Simulation summary

With r2SCAN meta-GGA, we obtain for Ni8Sn2Ge in Immm an electrons per atom (filled shells, Ni 3d) of 8.9, a band centre from the Fermi level (filled shells, Ni 3d) of -1.79 eV, an electrons per atom (filled shells, Sn 5s) of 1.4, a band centre from the Fermi level (filled shells, Sn 5s) of -8.73 eV, an electrons per atom (filled shells, Sn 5p) of 3.1 and a band centre from the Fermi level (filled shells, Sn 5p) of -4.24 eV.
Calculations on Mn2NbGa in P4/mmm with r2SCAN meta-GGA yield an electrons per atom (filled shells, Mn 3d) of 5.7, a band centre from the Fermi level (filled shells, Mn 3d) of -2.62 eV, an electrons per atom (filled shells, Nb 4d) of 4.4, a band centre from the Fermi level (filled shells, Nb 4d) of -2.51 eV, an electrons per atom (filled shells, Ga 4s) of 1.2 and a band centre from the Fermi level (filled shells, Ga 4s) of -7.29 eV.
With r2SCAN meta-GGA, we obtain for Ta2V3Mo in R-3m an electrons per atom (filled shells, Ta 5d) of 3.9, a band centre from the Fermi level (filled shells, Ta 5d) of -1.64 eV, an electrons per atom (filled shells, V 3d) of 3.9, a band centre from the Fermi level (filled shells, V 3d) of -1.43 eV, an electrons per atom (filled shells, Mo 4d) of 5.4 and a band centre from the Fermi level (filled shells, Mo 4d) of -2.25 eV.
Calculations on C5H9N2O8Tb in C222_1 with r2SCAN+rVV10 yield an electrons per atom (filled shells, N 2p) of 4.1, a band centre from the valence band top (filled shells, N 2p) of -5.21 eV, an electrons per atom (filled shells, H 1s) of 0.7, a band centre from the valence band top (filled shells, H 1s) of -5.90 eV, an electrons per atom (filled shells, Tb 5d) of 1.2 and a band centre from the valence band top (filled shells, Tb 5d) of -3.87 eV.
Calculations on Zr2Ru5AlSi2 in P4/mbm with r2SCAN meta-GGA yield an electrons per atom (filled shells, Zr 4d) of 2.8, a band centre from the Fermi level (filled shells, Zr 4d) of -2.57 eV, an electrons per atom (filled shells, Ru 4d) of 7.5, a band centre from the Fermi level (filled shells, Ru 4d) of -2.58 eV, an electrons per atom (filled shells, Al 3p) of 2.1 and a band centre from the Fermi level (filled shells, Al 3p) of -3.03 eV.
Calculations on HgAsP in P-1 with r2SCAN+rVV10 yield an electrons per atom (filled shells, P 3p) of 3.4 and a band centre from the Fermi level (filled shells, P 3p) of -4.57 eV.
Calculations on GaAlSb2 in P-4m2 with r2SCAN+rVV10 yield an electrons per atom (filled shells, Sb 5p) of 3.5 and a band centre from the valence band top (filled shells, Sb 5p) of -2.78 eV.
Calculations on Sr3In2 in C2/c with r2SCAN meta-GGA yield an electrons per atom (filled shells, In 5s) of 1.5, a band centre from the Fermi level (filled shells, In 5s) of -5.11 eV, an electrons per atom (filled shells, In 5p) of 3.2 and a band centre from the Fermi level (filled shells, In 5p) of -1.09 eV.
Calculations on V6NiSi in Pm-3 with r2SCAN meta-GGA yield an electrons per atom (filled shells, V 3d) of 4.0, a band centre from the Fermi level (filled shells, V 3d) of -1.73 eV, an electrons per atom (filled shells, Ni 3d) of 8.7, a band centre from the Fermi level (filled shells, Ni 3d) of -2.69 eV, an electrons per atom (filled shells, Si 3p) of 3.2 and a band centre from the Fermi level (filled shells, Si 3p) of -3.84 eV.
Calculations on Ca5GeSi2 in I4/mcm with r2SCAN meta-GGA yield an electrons per atom (filled shells, Ge 4s) of 1.7, a band centre from the Fermi level (filled shells, Ge 4s) of -7.46 eV, an electrons per atom (filled shells, Ge 4p) of 4.3, a band centre from the Fermi level (filled shells, Ge 4p) of -1.15 eV, an electrons per atom (filled shells, Si 3p) of 4.1 and a band centre from the Fermi level (filled shells, Si 3p) of -1.53 eV.
Calculations on lithium hexafluoroantimonate(V) (LiSbF6) in R-3 with r2SCAN meta-GGA yield an electrons per atom (filled shells, Sb 5s) of 0.6, a band centre from the valence band top (filled shells, Sb 5s) of -6.53 eV, an electrons per atom (filled shells, Sb 5p) of 0.8, a band centre from the valence band top (filled shells, Sb 5p) of -3.40 eV, an electrons per atom (filled shells, F 2p) of 5.6 and a band centre from the valence band top (filled shells, F 2p) of -1.23 eV.
Calculations on Ca3Pd2Zn2 in Pbcm with r2SCAN meta-GGA yield an electrons per atom (filled shells, Pd 4d) of 9.7, a band centre from the Fermi level (filled shells, Pd 4d) of -3.08 eV, an electrons per atom (filled shells, Zn 3d) of 10 and a band centre from the Fermi level (filled shells, Zn 3d) of -7.27 eV.